Simulation summary

Within r²SCAN, PdCa3Si3 [C2/m, #12] is found to have a volume of 21.6 Å³ per atom.

GaZn3Sc2 [Fmmm, #69] was studied in r²SCAN, where its electrons per atom (filled shells, Ga 4p) equals 3.3 and its band centre from the Fermi level (filled shells, Ga 4p) equals -2.57 eV.

ZnPd2Sc [I4/mmm, #139] was studied in r²SCAN, where its states at the Fermi level equals 0.37 per eV per atom.

Within r²SCAN, Sn4Ti6Y [R-3m, #166] is found to have a nearest neighbours (Ti–Ti) of 2.81 Å, a nearest neighbours (Ti–Sn) of 2.87 Å and a nearest neighbours (Y–Sn) of 2.95 Å.

MgBa4 [I4/mmm, #139] was studied in r²SCAN, where its volume equals 57.8 Å³ per atom.

Within r2SCAN+rVV10, TlRb2S2 [Cmc21, #36] is found to have a calculated band gap of 0.00 eV.

Ti2CrAg [P4/mmm] was studied in r²SCAN, where its permittivity at 633 nm (ε1) equals -0.50 and its permittivity at 633 nm (ε2) equals 24.

Within r2SCAN+rVV10 shifted to the HSE06 gap, C10H12N2O3S [P-1, #2] is found to have a calculated onset above band gap of 0.03 eV, an onset of direct absorption at 10 per μm of 2.93 eV, a direct absorption at 589 nm of 0.00 per μm and an efficiency of an ideal solar cell 0.5 μm thick by direct absorption of 6.0 %.